Compound & Space group & Case & Method & Remark & Result \\
\hline
C$_{12}$H$_{8}$CdI$_{2}$N$_{4}$O & P2$_{1}$, #4 & - & r²SCAN + SOC & - & spin splitting ΔE$_{VB}$ 62 meV; spin-orbit-induced spin splitting in the conduction band 0.00 meV \\
2H-copper(I) gallium oxide & - & - & r²SCAN shifted to the HSE06 gap & - & refractive index for 589 nm light polarised normal to the c axis 2.29; RI at 589 nm (along c) 2.02 \\
ScMg$_{2}$HfPd$_{4}$ & R-3m, #166 & - & r2SCAN & metallic, and in good metals electrons carry most of the heat & ratio of bulk to shear moduli (K/G) 3.43; compressional wave velocity 4.46 km s⁻¹; transverse speed of sound 2.05 km s⁻¹; average sound velocity 2.30 km s⁻¹; Θ$_{D}$ 267 K; minimum lattice thermal conductivity 0.72 W m-1 K-1 \\
PbHS & P21/c & - & r²SCAN+rVV10 & - & zz component of the S electric-field-gradient tensor in its principal axis system 0.62 ×10²¹ V/m²; sulfur electric field gradient (EFG) asymmetry parameter 0.24; S quadrupolar coupling magnitude 1.04 MHz; highest NQR transition frequency for S 0.523 MHz \\
Sr2Ir2Si2B & C2/m & 193Ir Mössbauer spectrum & r2SCAN & - & isomeric shift of iridium referred to Ir metal 1.13 mm/s \\
K$_{6}$Ti$_{2}$O$_{7}$ & P2$_{1}$/c, #14 & - & r²SCAN shifted to the HSE06 gap & - & long-wavelength limit of the optical refractive index n$_{∞}$ 1.67; high-frequency dielectric constant 2.80; n at 589 nm 1.70; long-wavelength refractive-index anisotropy 0.037; refractive-index anisotropy at 589 nm 0.040; constringence 35 \\
GdInPo2 & R-3m & - & r²SCAN+rVV10 & - & cell volume per atom 35.8 A^3/atom \\
Na$_{3}$LaCe$_{2}$S$_{6}$ & C2/m, #12 & - & r²SCAN+rVV10 & - & cell volume per atom 24.7 A^3/atom \\
Y$_{3}$Zn$_{11}$ & Immm, #71 & - & r2SCAN & - & absorption cross section per unit volume of a small sphere in water from 400 to 700 nm 16 μm²/μm³; absorption cross section per unit volume of a small sphere in water from 700 to 1350 nm 4.5 μm²/μm³ \\
Ca$_{3}$Au$_{4}$In$_{7}$ & C2/m, #12 & - & r2SCAN & - & shortest Au–In distance 2.72 Å; shortest Ca–Au distance 3.23 Å \\
Cr2P & P-62m & - & r2SCAN & - & g(E$_{F}$) 0.58 per eV per atom \\
ScHf$_{2}$Fe & Cmcm, #63 & - & r2SCAN & - & incompressibility 94 GPa \\